Calculated properties

Within r2SCAN-L, Au1 P2 Si1 (No. 115) is found to have a ΔHf of -0.07 eV atom⁻¹.

Within AM05, Co1 Ni3 (No. 139) is found to have a ΔHf of 0.00 eV atom⁻¹.

Within SevenNet-0 (machine-learned potential), Ag1 Au1 K6 O2 (No. 187) is found to have a ΔHf of -0.68 eV atom⁻¹.

Within PBEsol, Al4 Cu1 Pd1 Sc2 (No. 38) is found to have a ΔHf of -0.64 eV atom⁻¹.